formula & symmetry & case & theory & remark & result & observed \\
\hline
In3Ga2BN6 & P3m1 & - & PBE & - & average volume per atom 13.0 Å3/atom & - \\
Na2BiSbO6 & R3 & - & PET-OMat-S (machine-learned potential) & - & average volume per atom 14.4 Å3/atom & - \\
zinc-blende hafnium mononitride & - & - & PW91 & - & DOS near E_F (about ±0.2 eV) 0.319 states/eV per atom; average Fermi velocity 7.426 10⁵ m/s & - \\
AuBNBr & P3m1 & - & rev-vdW-DF2 & - & formation energy per atom 0.66 eV per atom & - \\
MgCl2 (magnesium dichloride) & P-4m2 & - & PET-OMat-S+D3(BJ) (machine-learned potential) & - & Voigt–Reuss–Hill shear modulus 8.56 GPa; Hill-averaged Young's modulus 22.07 GPa; relative energy vs. the R-3m polymorph 123.3 meV/atom; polycrystalline Poisson's ratio ν (Hill average) 0.288 & - \\
TiPd2Zn & P4/mmm & +1% biaxial strain in the (001) plane & PET-OMAD-S (machine-learned potential) & - & E(ε) − E(0) 1.678 meV/atom; average in-plane stress (tensile positive) 1.909 GPa & - \\
Zr2S3Se & - & sheet & HSE06 & - & conduction band minimum below the vacuum level 5.01 eV & - \\
intermetallic TiTaAl4 & Imma & +1.6% (100) biaxial strain & PBEsol & - & DOS near E_F (about ±0.4 eV) 0.488 states/eV per atom; E(ε) − E(0) 5.723 meV/atom; average in-plane stress (tensile positive) 3.631 GPa & - \\
gamma-cuprous iodide & F-43m & - & PBEsol & - & a-axis lattice constant 5.944 Å; mass density 6.024 g/cm^3; ⟨d_NN⟩ 2.574 Å & a = 6.04 Å (cF8), density = 5.67 g/cm³ (marshite) \\
BAl2PAs2 & Imm2 & - & PBE & - & incompressibility 86 GPa & - \\
MnTe & Fm-3m & spins alternating (001) planes & TPSS & doubtful: it includes the strain energy of another functional's geometry & total energy relative to the ferromagnetically initialized calculation -29.30 meV per Mn atom & - \\
cesium sodium sulfide CsNaS & P4/nmm & - & r2SCAN & - & calculated minimum direct band gap 3.186 eV & - \\